With HSEsol, we obtain for the (110) surface of CrPd4Au4 [I4/mmm] (d_slab = 11.9 Å) (remark: not the ground state) a N(E) within ~0.2 eV of EF of 0.252 states/eV per atom, a spin polarisation near the Fermi level of 2.27 % and a maximum site-projected spin moment of 3.634 μB.

Calculations on a (100) film of ZrTiAg (about 9 Å thick, with Li for the outermost Ag) with r²SCAN (remark: doubtful) yield an electron work function of 3.24 eV.

With r²SCAN, we obtain for Mg7CoGe6O21 [P1] (far configuration) (remark: doubtful) a calculated maximum bandgap in the neighbourhood of the Fermi energy of 1.621 eV and a calculated highest occupied to lowest unoccupied eigenvalue gap of 0.655 eV.

Calculations on Ta3W2Ru [P4/mmm] with r²SCAN yield an average volume per atom of 16.5 Å3/atom.

Calculations on a film, in (110) orientation, of La3CuO6 (slab thickness of about 10 Å, surface indexed in the ordered cell) with HSEsol yield a VBM depth below vacuum of 6.21 eV.

Calculations on a neutral Cu vacancy in CaLaCuSSe2 [Cmcm] (36-atom cell, from the pure elements) with PBEsol yield an energy of formation of 1.09 eV.

With r2SCAN+D3(BJ)-ATM, we obtain for an Al-for-Ge substitution (site 1 of 2) in ZrTiGe2O8 [P2] (on 1 of 4 sublattice sites) a substitution energy of -1.59 eV.

Calculations on a two-dimensional (2D) nanosheet of ordered SnS0.5Se1.5 [Pmn2_1] (layer count 1) with MGGAC yield a calculated band-gap energy of 1.75 eV.

With HSEsol, we obtain for the (100) surface of SrCrMn2F8 [Cmmm] (d_slab = 10.5 Å) (remark: not the ground state) a net magnetization of 1.17 Bohr magnetons per atom.

With PBEsol, we obtain for MgHfSb [P4/nmm] an E_f of -0.47 eV atom⁻¹.

Calculations on RhPtGe2 [Pmn2_1] with r²SCAN yield an E_f of -0.57 eV atom⁻¹.

Calculations on a neutral Ge vacancy (site 1 of 2) in Zr2Ge [P31m] (supercell of 27 atoms) with r2SCAN+rVV10 yield a N(E) within ~0.4 eV of EF of 0.788 states/eV per atom.

Calculations on a W-for-Mo substitution in Ti3MoSi4 [Pmmm] (on 1 of 4 sublattice sites) with r²SCAN yield a N(E) within ~0.4 eV of EF of 0.561 states/eV per atom.

With PBEsol, we obtain for Ta7Cr6 [R-3m] a compression modulus of 237 GPa.

With r²SCAN, we obtain for a neutral Sc vacancy in ScPd2Pb [Fm-3m] (32-site supercell, all Δμ = 0 relative to the elemental phases) an energy of formation of 2.74 eV.

With PBEsol, we obtain for the (100) surface of ordered Cd0.2Zn0.8S [Imm2] (d_slab = 5.8 Å) an electron affinity (EA) of 3.72 eV.